Computed values

trirutile MgBi2O6, antimony substituting for bismuth (SbBi), 6.25% Sb doping by HSE -> unit cell dimension a 4.820 Å, lattice parameter c 9.652 Å, average of the 6 shortest interatomic distances from the doping site 1.995 Å, change in average atomic volume -0.772 %